Ag<sub>3</sub>Cd<sub>2</sub>RuO<sub>6</sub> (C2/m, #12)
functional: r²SCAN shifted to the HSE06 gap
RI (long-wavelength limit): 2.63
ε<sub>∞</sub>: 6.89
refractive index n (λ = 589 nm): 3.10
long-wavelength Δn: 0.013
birefringence Δn at 589 nm: 0.478
threshold energy for direct absorption of 1 per micrometer: 1.72 eV

Ba<sub>3</sub>Pb(BO<sub>3</sub>)<sub>3</sub> (R-3, #148)
functional: r²SCAN
avg. Bader vol. (Ba): 23.9 Å³
avg. Bader vol. (Pb): 18.0 Å³
avg. Bader vol. (B): 1.6 Å³
avg. Bader vol. (O): 15.7 Å³

Y<sub>2</sub>Fe<sub>2</sub>CP<sub>2</sub> (C2/m, #12)
functional: r²SCAN
d ln μ/d ln V of the magnetic moment μ: 4.42
incompressibility K: 89.7 GPa

ZnGaAsS (R3m)
functional: r²SCAN
occupied As 4s band centre relative to the VBM: -10.76 eV
4p-projected electron count per As site in the occupied bands: 3.9
occupied As 4p band centre relative to the VBM: -2.68 eV
3p-projected electron count per S site in the occupied bands: 5.0
occupied S 3p band centre relative to the VBM: -3.70 eV

chromium jarosite (KCr<sub>3</sub>(SO<sub>4</sub>)<sub>2</sub>(OH)<sub>6</sub>)
functional: r²SCAN+U
valence-band hole effective mass within the ab plane: 2.5 m_0
hole effective mass along the c axis: 24 m_0

Li<sub>2</sub>SiAs<sub>2</sub> (Ibam, #72)
functional: HSE06
computed smallest direct band-gap energy E<sub>g</sub>,dir: 1.67 eV
computed SOC-corrected band gap: 0.93 eV

PuO3 (Pm-3m)
functional: r²SCAN+U
enthalpy of formation: -2.4 eV/atom

FeWCl<sub>5</sub> (C2/c, #15)
functional: r²SCAN+U+rVV10
3d-projected electron count per Fe site in the occupied bands: 6.2
occupied Fe 3d band centre relative to the VBM: -3.76 eV
5d-projected electron count per W site in the occupied bands: 4.4
occupied W 5d band centre relative to the VBM: -2.77 eV
3p-projected electron count per Cl site in the occupied bands: 5.5
occupied Cl 3p band centre relative to the VBM: -3.15 eV

LiTlZrF<sub>6</sub> (P-31c, #163)
functional: r²SCAN
Zr–F nearest-neighbor distance: 2.02 Å
Li–F nearest-neighbor distance: 2.04 Å
Tl–F nearest-neighbor distance: 2.81 Å

Mg<sub>2</sub>RuZn<sub>3</sub> (R-3m, #166)
functional: r²SCAN
enthalpy of formation: -0.2 eV/atom

Cs<sub>6</sub>AuI<sub>2</sub>Br<sub>3</sub> (C2/m, #12)
functional: r²SCAN+rVV10
enthalpy of formation: -1.6 eV/atom

Mg2MnAl3 (Cmcm)
functional: r²SCAN
absolute value of eQV_zz/h at the manganese nucleus: 23.3 MHz
frequency of the uppermost Mn NQR line: 6.96 MHz

MnIn<sub>2</sub>TiO<sub>6</sub> (R3, #146)
functional: r²SCAN+U
3d-projected electron count per Mn site in the occupied bands: 5.2
occupied Mn 3d band centre relative to the VBM: -2.46 eV
5s-projected electron count per In site in the occupied bands: 0.5
occupied In 5s band centre relative to the VBM: -6.23 eV
5p-projected electron count per In site in the occupied bands: 0.7
occupied In 5p band centre relative to the VBM: -4.62 eV

Rb2PbNiF6 (Fm-3m)
functional: r²SCAN+U
VB1–VB2 splitting in the spin channel of the VBM: 0.42 eV

UI3Cl (C2/m)
functional: r²SCAN+rVV10
opposite-spin valence band edge below the VBM: 0.28 eV
conduction band edge splitting ΔE<sub>c</sub> between spin channels: 1.04 eV

KTl2OsCl8 (P2/m), 189Os Mössbauer spectrum
functional: r²SCAN+rVV10
Os isomer shift relative to a ¹⁸⁹Ir source: 0.51 mm/s

MgGa<sub>4</sub>Al<sub>4</sub> (I4/mmm, #139)
functional: r²SCAN
PDOS(E<sub>F</sub>) of gallium 4s orbitals per eV per atom of Ga: 0.12
PDOS(E<sub>F</sub>) of gallium 4p orbitals per eV per atom of Ga: 0.26
PDOS(E<sub>F</sub>) of aluminum 3p orbitals per eV per atom of Al: 0.26

SrAuGa<sub>2</sub>Sn (Imm2, #44)
functional: r²SCAN
interband imaginary permittivity ε″ at 3 eV: 16
interband imaginary permittivity ε″ at 5 eV: 5.0

Sr<sub>3</sub>Zn<sub>4</sub>Ga<sub>2</sub> (C2/m, #12)
functional: r²SCAN
remark: metallic, and in good metals electrons carry most of the heat
B/G: 1.85
longitudinal acoustic velocity: 3.81 km s⁻¹
S-wave velocity V<sub>S</sub>: 2.13 km s⁻¹
Debye-averaged speed of sound: 2.37 km s⁻¹
θ<sub>Debye</sub>: 244 K
minimum lattice thermal conductivity κ<sub>min</sub>: 0.54 W/(m K)

C5H15Cl2NPW (P-1)
functional: r²SCAN+rVV10
enthalpy of formation: -0.3 eV/atom

Ta4NiAl (P4/mcc)
functional: r²SCAN
remark: metallic, and in good metals electrons carry most of the heat
B/G: 1.74
longitudinal acoustic velocity: 5.13 km s⁻¹
S-wave velocity V<sub>S</sub>: 2.93 km s⁻¹
Debye-averaged speed of sound: 3.25 km s⁻¹
θ<sub>Debye</sub>: 382 K
minimum lattice thermal conductivity κ<sub>min</sub>: 0.95 W/(m K)

Ca<sub>5</sub>Ir<sub>3</sub>O<sub>12</sub> (P-62m, #189)
functional: r²SCAN
Bader partial charge averaged over Ca sites: 1.59 e
Bader partial charge averaged over Ir sites: 1.88 e
Bader partial charge averaged over O sites: -1.13 e

NaLi<sub>2</sub>SbBr<sub>6</sub> (R3, #146)
functional: r²SCAN+rVV10
V<sub>zz</sub> at the Na nucleus: 0.104 ×10²¹ V/m²
(V<sub>xx</sub> − V<sub>yy</sub>)/V<sub>zz</sub> at the Na site: 0.00
absolute value of eQV_zz/h at the sodium nucleus: 0.262 MHz
frequency of the uppermost Na NQR line: 0.131 MHz
V<sub>zz</sub> at the Sb nucleus: -1.30 ×10²¹ V/m²
(V<sub>xx</sub> − V<sub>yy</sub>)/V<sub>zz</sub> at the Sb site: 0.00

Sr2SiS8O28 (P21/c)
functional: r²SCAN
modulus of rigidity: 14.9 GPa
E-modulus: 36.9 GPa
Poisson's ratio: 0.24
D<sub>calc</sub>: 2.71 g cm⁻³
incompressibility K: 23.3 GPa
A<sub>U</sub>: 0.17